Compound; Symmetry; System; Method; Result
marcasite-type OsP2; Pnnm; (010) surface, 14.7 Å film; LAK; electron affinity 4.81 eV
RuNi (110) surface; No. 123; 12.8-Å-thick slab; DFT-PBE; "mean nearest-neighbour distance 2.544 angstrom; geometric slab thickness excluding atomic radii 10.87 angstrom; minimum interatomic distance 2.503 angstrom"
magnesium sulfide (MgS); -; (001)-oriented film, ~10 Å thick, outermost Mg replaced by Ca; PBE+D3(BJ); electron affinity 1.87 eV
Ba2HfZrO6; No. 123; Nb_Hf center, 1 in every 4 substituted; DFT-PBEsol; substitution energy 2.81 eV